First-principles data

Within r2SCAN, Ge11Si3 (Cm) is found to have a directionally averaged hole effective mass (harmonic mean) of 0.106 m_0. CsKH6PbO6 (R3) was studied in r2SCAN (remark: doubtful), where its directionally averaged hole effective mass (harmonic mean) equals 4.123 m_0. Within r2SCAN, hexagonal sodium antimonide (P63/mmc) (+1.5% biaxial strain in the (0001) plane) is found to have a directionally averaged hole effective mass (harmonic mean) of 0.337 m_0, an E_strained − E_unstrained of 2.383 meV/atom and a mean in-plane normal stress in the tension-positive convention of 0.843 GPa. Within LDA, GaAl2As3 (Imm2) (at 6 GPa) is found to have a directionally averaged hole effective mass (harmonic mean) of 0.217 m_0. ordered In0.375Sc0.625N (P3m1) (on the lattice of In3Ga5N8) was studied in PBEsol, where its directionally averaged hole effective mass (harmonic mean) equals 0.560 m_0. ordered W0.5Mo0.5S2 (R3m) (+2.4% biaxial strain in the (0001) plane) was studied in PBE+D3(BJ), where its directionally averaged hole effective mass (harmonic mean) equals 0.567 m_0, its E_strained − E_unstrained equals 17.12 meV/atom and its mean in-plane normal stress in the tension-positive convention equals 6.510 GPa. Within GLLB-SC, SnSi5C6 (C2) (at 15 GPa) is found to have a directionally averaged hole effective mass (harmonic mean) of 0.483 m_0. Within r2SCAN, La4N3F3 (P2/m) (-4.5% biaxial strain in the (001) plane) is found to have a directionally averaged hole effective mass (harmonic mean) of 1.112 m_0, an E_strained − E_unstrained of 27.07 meV/atom and a mean in-plane normal stress in the tension-positive convention of -5.558 GPa. Within PBEsol, TiRuO3 (R3c) (at 2.5 GPa) is found to have a directionally averaged hole effective mass (harmonic mean) of 0.551 m_0. Within PBE, K3CuCr2O8 (P-3m1) (remark: doubtful) is found to have a directionally averaged hole effective mass (harmonic mean) of 5.664 m_0. Within PBEsol, B-tantala (-1.2% biaxial strain in the (001) plane) (remark: doubtful) is found to have a directionally averaged hole effective mass (harmonic mean) of 3.368 m_0. Within GLLB-SC, ZrSi2C3 (P63mc) is found to have a directionally averaged hole effective mass (harmonic mean) of 0.432 m_0. SiO2 (silicon dioxide) (P6222) was studied in WC (remark: doubtful), where its directionally averaged hole effective mass (harmonic mean) equals 2.540 m_0. Sc2GeSiO7 (Cm) (+0.8% biaxial strain in the (010) plane) was studied in PBEsol (remark: doubtful), where its directionally averaged hole effective mass (harmonic mean) equals 2.507 m_0. A two-dimensional structure of SnBrI (on the lattice of PbBrI) was studied in PW91 (remark: doubtful), where its directionally averaged hole effective mass (harmonic mean) equals 1.950 m_0. A sheet of BiSBr was studied in r2SCAN, where its directionally averaged hole effective mass (harmonic mean) equals 0.851 m_0.